{"compound": "zirconium tantalum nitride (ZrTa2N)", "space_group": "P4/nmm", "system": "(100) surface, 9.9-Å-thick slab", "method": "HSE06", "electronic DOS in a window of about ±0.2 eV centered on the Fermi energy [states/eV per atom]": 0.507}
{"compound": "intermetallic SrMg2Ag2Sn2", "space_group": "R-3m", "system": "(10-10) surface, 6.8-Å-thick slab", "method": "HSE06", "electronic DOS in a window of about ±0.2 eV centered on the Fermi energy [states/eV per atom]": 0.388}
{"compound": "intermetallic V10Co", "space_group": "C2/m", "system": "(001) surface, 11.1-Å-thick slab", "method": "r2SCAN+rVV10", "electronic DOS in a window of about ±0.2 eV centered on the Fermi energy [states/eV per atom]": 1.138}
{"compound": "ordered Ba0.5Sr0.5", "space_group": "I41/amd", "system": "(001) surface, 9.6-Å-thick slab", "method": "WC", "electronic DOS in a window of about ±0.2 eV centered on the Fermi energy [states/eV per atom]": 0.821}
{"compound": "intermetallic AuIn", "space_group": "Cmcm", "method": "PBEsol", "electronic DOS in a window of about ±0.2 eV centered on the Fermi energy [states/eV per atom]": 0.297, "average Fermi velocity [10⁵ m/s]": 11.39}
{"compound": "Ir3Si", "space_group": "I4/mcm", "method": "r2SCAN+SOC", "electronic DOS in a window of about ±0.2 eV centered on the Fermi energy [states/eV per atom]": 0.547}
{"compound": "Eu", "space_group": "P63/mmc", "experimental value": "Eu (bcc, Im-3m): ordered moment 5.9 μB (for Eu, helicoidal structure)", "method": "PBEsol+SOC", "electronic DOS in a window of about ±0.2 eV centered on the Fermi energy [states/eV per atom]": 2.857, "largest atomic spin magnetic moment [μ_B]": 6.692, "maximum on-site orbital magnetic moment (absolute value) [μ_B]": 0.281}
{"compound": "intermetallic Mn2Fe2PdNi3", "space_group": "P4/mmm", "system": "(110) surface, 7.5-Å-thick slab", "method": "PBEsol", "electronic DOS in a window of about ±0.2 eV centered on the Fermi energy [states/eV per atom]": 0.871, "spin polarization near the Fermi level [%]": -39.77, "largest atomic spin magnetic moment [μ_B]": 3.829}